DFT results

According to HSE06-D3(BJ)//r2SCAN+rVV10 with a CCSD(T) cluster correction, the etch step (*O)3SiF + H2(g) → (*O)2SiHF + *OH (H2 breaking the Si-O back bond) on α-cristobalite SiO2 cut along the (101) plane and hydroxylated to 4.9 Q³ Si–OH groups per nm² (simulation cell of 1.63 nm²) (remark: not checked against measurements) has an E_ads of the reactant (negative if bound) of -0.07 eV and an energy change on forming the product from the separated reactants of 1.50 eV.

At the RPBE//r2SCAN+rVV10 level, the reaction GeH4(g) + Cl* → H* + GeH3Cl(g) (exchange with a surface group; the two bonds swap partners) at a surface Si atom on Si(111) surface with Cl termination (A = 1.15 nm² per surface cell) (remark: not checked against measurements) shows a reactant adsorption energy (negative if bound) of 0.07 eV, a reaction energy from separated reactants to separated products of -0.07 eV, a reaction energy from separated reactants to adsorbed products, before desorption of 0.03 eV and a desorption energy E_des (gaseous product) of -0.10 eV.

At the rev-vdW-DF2//r2SCAN+rVV10 level, the reaction GeCl2(g) → GeCl2* (addition to dangling bonds; the Ge atom bridges the two sites) at the two atoms of one dimer (bare Ge and bare Ge) on H-terminated Si(001)-(2×1) except at the reaction site (A = 2.36 nm² per surface cell) (remark: not checked against measurements; one of the step's bonds has already formed) shows a reactant adsorption energy (negative if bound) of -1.05 eV.